* low-density a-InGaZnO₄ model with ρ = 4.75 g·cm⁻³, O atom (bonded to 1 In, 1 Ga and 1 Zn; to 1 In, 1 Ga and 2 Zn without the defect; 2.65 Å from the defect) at an O vacancy holding one H (charge +1; as H on metal; the missing O was bonded to 1 In, 1 Ga and 1 Zn; nearest metals In at 2.0 Å, Zn at 2.0 Å, Ga at 3.4 Å, In at 3.6 Å and Zn at 4.1 Å): r2SCAN (remark: not checked against measurements; a learned potential made the glass; without the cell's charged background, about 0.2 eV higher per unit of positive charge; with the core hole its sign may differ) initial-state O 1s binding-energy shift (relative to its element's mean in the defect-free film) -0.26 eV, initial-state O 1s binding-energy shift (relative to the same atom without the defect) 0.07 eV